Simulation summary

α-cristobalite SiO2(101) with 4.9 single silanols per nm², band of the torsion of OH bonded to Si (one mode per cell) at the reacting site before the step O-Mo(NMe2)3* → O-MoH(NMe2)2* + MeN=CH2 (earlier: Mo(NMe2)4 binds at O-H and loses NMe2 as HNMe2), 1.6 nm² cell / r2SCAN+rVV10 (remark: not checked against measurements) / surface-normal component of the infrared intensity per cell: 8.7 km/mol
otherwise bare Si(001)-2×1, band of the bend of SiH bonded to two Si and Sn (the lower in wavenumber of 2 such; one mode per cell) at the reacting site before the step H* + H* → H2(g) (at the two atoms of one dimer (Si-H and Sn-H)), 2.4 nm² cell / DFT-PBEsol (remark: not checked against measurements; rough, from few k-points) / integrated IR absorption intensity per cell, summed over both in-plane polarisations: 140 km/mol
hydroxylated α-Al2O3(0001) with a bridging OH density of 15.3 nm⁻², band of the antisymmetric C-H stretch of CH3 bonded to N (the lower in wavenumber of 2 such; 2 modes per cell) at the reacting site before the step O-H* + O-SiMe2(NMe2)* → (O)2SiMe2* + HNMe2 (earlier: SiMe2(NMe2)2 binds at O-H and loses NMe2 as HNMe2), 1.4 nm² cell / DFT-PBEsol (remark: not checked against measurements) / surface-normal component of the infrared intensity per cell: 170 km/mol
bare Ru(0001), band of the antisymmetric N-C stretch of CH3 bonded to N (mixed with the rock of CH3 bonded to N; the 2nd highest in wavenumber of 3 such; one mode per cell) at the reacting site after the step Ti(NMe2)4 → Ti(NMe2)3* + NMe2*, 1.0 nm² cell / rev-vdW-DF2 (remark: not checked against measurements; the product may have lower forms) / surface-normal component of the infrared intensity per cell: 1.3 km/mol
hydroxylated (001)-oriented monoclinic HfO2 surface with 7.6 × 10¹⁴ bridging OH/cm², band of the O-H stretch of weakly hydrogen-bonded OH bonded to two Hf (one mode per cell) at the reacting site before the step O-H* + (O)2HfCl2* → (O)3HfCl* + HCl (earlier: HfCl4 binds at O-H and loses Cl as HCl, then the grafted group loses Cl as HCl to another O-H; one surface proton had also moved), 1.1 nm² cell / r2SCAN+rVV10 (remark: not checked against measurements) / surface-normal component of the infrared intensity per cell: 35 km/mol